First-principles data

We ran r²SCAN on AgY2AsTe2 (I-4m2) and found that its calculated band gap is 1.00 eV. We ran HSE06 on Li2O (Fm-3m) (+4.5% shear strain between [001] and [110]) and found that its calculated band gap is 6.60 eV. Experimentally, unstrained Li2O (Fm-3m) has a band gap of 8.0 eV (single crystal).